DFT results

Cd4FeOSe2Te2 (C2)
functional: SCAN+rVV10
remark: doubtful: it includes the strain energy of another functional's geometry
formation energy referenced to the I-4 phases of Cd4FeOSe4 and Cd4FeOTe4: -9.396 meV/atom